Within r²SCAN with HSE06 band edges, the W interstitial in zinc-blende BN (remark: a lower state may be missing; not converged with the cell's size; spin-orbit coupling matters here, and is left out; less sure for a partly filled d or f shell; the host's gap may be too narrow) is found to have a transition level above valence band (+1/0) of 2.59 eV and a transition level below conduction band (+1/0) of 3.20 eV. free-standing 2H-WSe2 ML with Ti at one W site and an H atom adsorbed beside it was studied in r²SCAN+rVV10 (remark: depends on the cell's size; the same atoms are lower as another defect; such values missed their lab check), where its transition level above valence band (+1/0) equals -0.21 eV, its transition level below conduction band (+1/0) equals 1.91 eV and its transition level relative to the vacuum level (+1/0) equals -5.56 eV. Within HISS, Si-site Pt in beta-Si3N4 (No. 176) (net spin 0 μB at charge -2 and 1 μB at charge -3) (remark: the spin is unsure; this method missed its lab check) is found to have a transition level above valence band (-2/-3) of 4.32 eV and a transition level below conduction band (-2/-3) of 2.31 eV. Y-site La in rhombohedral YOF was studied in DD-RSH-CAM (remark: the carriers may be the host's own; less sure for a partly filled d or f shell; a charge may not be stable; the host's gap may be too wide), where its transition level above valence band (0/-1) equals 7.42 eV and its transition level below conduction band (0/-1) equals 1.10 eV.